crystal  symmetry  functional  result
In7AlO12  P4_2/nmc  r2SCAN meta-GGA  density 6.68 g/cm³; energy above competing phases 56 meV/atom; cohesive energy 4.68 eV/atom
ZnIr2Te4  Fd-3m  r2SCAN+rVV10  volume 25 Å³ per atom